1. clean (110) surface of tungsten, reaction Hf(NMe2)4 → C8H23HfN4* + H* (by C-H scission; Hf(NMe2)4 = tetrakis(dimethylamido)hafnium) at a full inhibitor layer of octylphosphonic acid (bound by OctPO3H2 → PC8H18O3* + ½ H2; 5.4 per nm²), less one molecule per cell,, in-plane cell area 1.48 nm²: r²SCAN+rVV10 (remark: not checked against measurements; from a constrained structure, not a true saddle; the inhibitors move aside, over an unknown barrier; the reference layer relaxed to a lower form) ETS relative to the separated reactants 5.88 eV, ETS − EIS, with the adsorbed state as initial state (IS) 6.44 eV, change in transition-state energy on inhibition, inhibited minus uninhibited, most favourable site on each surface 9.50 eV
2. clean (111) surface of copper, reaction Ru(EtCp)2 → Ru(EtCp)* + EtCp* (Ru(EtCp)2 = bis(ethylcyclopentadienyl)ruthenium) at a full inhibitor layer of butylsilane (bound by SiH3(nBu) → SiC4H11* + ½ H2; 6.1 per nm²), less one molecule per cell,, in-plane cell area 1.48 nm²: r²SCAN+rVV10 (remark: not checked against measurements; a surface atom is drawn up, over an unknown barrier; from a constrained structure, not a true saddle; its electronic state is in doubt) ETS relative to the separated reactants 4.70 eV, ETS − EIS, with the adsorbed state as initial state (IS) 5.55 eV
3. clean (0001) surface of ruthenium, reaction HfCl4 → HfCl3* + Cl* at a full inhibitor layer of 1,3-diisopropylimidazol-2-ylidene (bound by IiPr → C9H15N2* + ½ H2; 1.9 per nm²), in-plane cell area 1.57 nm²: optB88-vdW//r²SCAN+rVV10 (remark: not checked against measurements; an unconfirmed saddle; the inhibitors move aside, over an unknown barrier) ETS relative to the separated reactants 0.97 eV, ETS − EIS, with the adsorbed state as initial state (IS) 1.57 eV, change in transition-state energy on inhibition, inhibited minus uninhibited, most favourable site on each surface 3.21 eV
4. amorphous HfO2 with 6.7 OH per nm², reaction O-H* + HfCl4 → O-HfCl3* + HCl at a full inhibitor layer of FC6H4NH2 (bound by FC6H4NH2 + OH* → C6H5NF* + H2O; 3.3 per nm²), less one molecule per cell,, 1.19 nm² cell: r²SCAN+rVV10 (remark: not checked against measurements; one patch of a glass that a learned potential made) ETS relative to the separated reactants -1.04 eV, ETS − EIS, with the adsorbed state as initial state (IS) 1.73 eV, change in transition-state energy on inhibition, inhibited minus uninhibited, most favourable site on each surface 0.60 eV, reaction energy from the separated reactants to the adsorbed products -1.35 eV, overall reaction energy, separated reactants to separated products -1.21 eV
5. pristine (100) surface of TiN, reaction Ru(EtCp)(NC4H4) → Ru(EtCp)* + NC4H4* (Ru(EtCp)(NC4H4) = (ethylcyclopentadienyl)(pyrrolyl)ruthenium) at a full inhibitor layer of acetylacetone (enol) (bound by Hacac → C5H7O2* + ½ H2; 3.4 per nm²), in-plane cell area 1.78 nm²: r²SCAN+rVV10 (remark: not checked against measurements; a surface atom is drawn up, over an unknown barrier; from a constrained structure, not a true saddle) ETS relative to the separated reactants 5.98 eV, change in transition-state energy on inhibition, inhibited minus uninhibited, most favourable site on each surface 6.52 eV
6. OH-terminated amorphous SiO2 (4.1 OH nm⁻²), reaction O-H* + Ta(NtBu)(NMe2)3 → O-Ta(NHtBu)(NMe2)3* (Ta(NtBu)(NMe2)3 = (tert-butylimido)tris(dimethylamido)tantalum) at a full inhibitor layer of (dimethylamino)trimethylsilane (bound by SiMe3(NMe2) + H* → SiC3H9* + C2H7N; 2.8 per nm²), in-plane cell area 1.45 nm²: optB88-vdW//r²SCAN+rVV10 (remark: not checked against measurements; one patch of a glass that a learned potential made; the slab has a lower form) ETS relative to the separated reactants 1.44 eV, ETS − EIS, with the adsorbed state as initial state (IS) 2.37 eV, reaction energy from the separated reactants to the adsorbed products 0.91 eV
7. clean (110) surface of molybdenum, reaction [C5H14NSi]* + Ta(NtBu)(NMe2)3 → NMe2* + [C5H14NSi]Ta(NtBu)(NMe2)2* (Ta(NtBu)(NMe2)3 = (tert-butylimido)tris(dimethylamido)tantalum) at a full inhibitor layer of (dimethylamino)trimethylsilane (bound by SiMe3(NMe2) → SiC5H14N* + ½ H2; 2.0 per nm²), in-plane cell area 1.54 nm²: rev-vdW-DF2//r²SCAN+rVV10 (remark: not checked against measurements; an unconfirmed saddle) ETS relative to the separated reactants 1.71 eV, ETS − EIS, with the adsorbed state as initial state (IS) 2.23 eV
8. clean (111) surface of platinum, reaction Ru(tmm)(CO)3 → C7H5O3Ru* + H* (by C-H scission; Ru(tmm)(CO)3 = tricarbonyl(trimethylenemethane)ruthenium) at a full inhibitor layer of butylphosphonic acid (bound by BuPO3H2 → PC4H10O3* + ½ H2; 4.8 per nm²), less one molecule per cell,, in-plane cell area 1.67 nm²: r²SCAN+rVV10 (remark: not checked against measurements; an unconfirmed saddle; the reference layer relaxed to a lower form) ETS relative to the separated reactants 0.43 eV, ETS − EIS, with the adsorbed state as initial state (IS) 1.20 eV, change in transition-state energy on inhibition, inhibited minus uninhibited, most favourable site on each surface 3.46 eV